DFT results

crystal & symmetry & system & functional & remark & result \\
\hline
rubidium osmium fluoride RbOsF$_{6}$ & R$\bar{3}$m & - & MS-B86bl & - & maximum site-projected spin moment 2.246 Bohr magnetons \\
FrRb3Br4 & Cmmm & - & TM & doubtful: it includes the strain energy of another functional's geometry & enthalpy of formation -1.91 eV/atom \\
zirconium molybdenum carbide ZrMo$_{2}$C & Cmmm & - & r2SCAN & - & computed electronic band gap 0.00 eV \\
barium indium oxide & Ima2 & +2% (001) biaxial strain, out-of-plane dimension fixed & PBEsol & doubtful & low-frequency dielectric constant 18.1 \\